Computed values

When Mg2HfZrN4 (P2/m) is calculated with DFT-HSE06, the mean atomic volume is 11 A^3/atom.
We ran optPBE-vdW on TiAu6Pb (C2/m, no. 12) and found that its mean atomic volume is 20 A^3/atom.
We ran DFT-r2SCAN on Ni7Pd2 (P-31m, no. 162) and found that its mean atomic volume is 12 A^3/atom.
We ran DFT-HSE06 on Mg2SiGeP2As2 (C2, no. 5) (C2 configuration, 50% heteroatomic pairs) and found that its mean atomic volume is 23 A^3/atom.
When PtCu5Al4 (P3m1, no. 156) ((0001) in-plane biaxial strain of -2.4%) is calculated with DFT-r2SCAN, the mean atomic volume is 13 A^3/atom.
When BaCoZnAl (R3m, no. 160) ((11-20) in-plane biaxial strain of +1.5%) is calculated with CHGNet 0.3.0 (machine-learned potential), the mean atomic volume is 24 A^3/atom.
When Co5Ru4Ni (P3m1, no. 156) is calculated with MACE-MPA-0 (machine-learned potential), the mean atomic volume is 12 A^3/atom.
When Pt3Cu5 (Cmmm, no. 65) is calculated with DFT-PBEsol, the mean atomic volume is 13 A^3/atom.
When WTiSi2C4 (P3m1, no. 156) (P3m1 configuration, 40% heteroatomic pairs) is calculated with PET-OMAD-S (machine-learned potential), the mean atomic volume is 12 A^3/atom.
When ZrNbCu2Sn4 (Cm, no. 8) (at p = 8 GPa) is calculated with DFT-PBEsol, the mean atomic volume is 18 A^3/atom.
We ran DFT-r2SCAN on In2NP (R3m, no. 160) (at p = 8 GPa) and found that its mean atomic volume is 19 A^3/atom.
We ran PET-OMat-S (machine-learned potential) on Ag3Ni (P4/mmm) and found that its mean atomic volume is 16 A^3/atom.